First-principles data

compound  symmetry  method  remark  result  observed
Na2MoO4  Fddd  r2SCAN meta-GGA  -  E_form -2.20 eV atom⁻¹  Na2MoO4 (Fd-3m): formation enthalpy -1468.1 kJ/mol (298 K)
barium dititanate  C2, No. 5  the RPA on formation and cohesion (on PBEsol's orbitals)  from hcp Ti  RPA formation energy -3.28 eV atom⁻¹  -
Nb₆O₁₂I₇  C2/m, No. 12  r²SCAN+rVV10  -  crystallographic density D_x 4.42 g cm⁻³; energy above the lowest-energy combination of other phases 30 meV atom⁻¹; E_coh 5.51 eV atom⁻¹  -
AlNbZr  P4/nmm, No. 129  r2SCAN meta-GGA  -  volume per atom 19.4 Å³ per atom  -
Ir₂RhYB₂  Cmmm, No. 65  r2SCAN meta-GGA  -  net spin moment 0.00 Bohr magnetons per atom  -
YbMg2  P63/mmc  r2SCAN meta-GGA  -  crystallographic density D_x 4.57 g cm⁻³; energy above the lowest-energy combination of other phases -48 meV atom⁻¹; E_coh 1.94 eV atom⁻¹; N(E_F) 0.93 per eV per atom  -
HoNi4Cd  F-43m  r2SCAN meta-GGA  -  crystallographic density D_x 10.19 g cm⁻³; energy above the lowest-energy combination of other phases -45 meV atom⁻¹; N(E_F) 0.50 per eV per atom  -
CrBa₂F₆  P-1, No. 2  r²SCAN+U  -  crystallographic density D_x 5.26 g cm⁻³; energy above the lowest-energy combination of other phases 47 meV atom⁻¹  -
HgCuSeI  P2₁2₁2₁, No. 19  HSE06+D3  -  calculated E_g^dir 1.75 eV; crystallographic density D_x 7.38 g cm⁻³; energy above the lowest-energy combination of other phases 1 meV atom⁻¹  -
RhFe₃  R-3m, No. 166  r2SCAN meta-GGA  -  largest site-resolved magnetic moment 3.02 μ_B; magnetization 2.21 T; magnitude of the spin polarisation of the Fermi-level density of states 25 %; ferromagnetic stabilization energy relative to the lowest competing magnetic order 158 meV per magnetic atom  Fe0.75Rh0.25 (alloy): saturation moment per atom 2.39 μB (0 K)
CoKIO₆  P312, No. 149  PBE+U  -  total (electronic + ionic) dielectric constant 10.0  -
lutetium oxybromide  P4/nmm, No. 129  HSE06 hybrid DFT  -  calculated E_g^dir 5.50 eV  -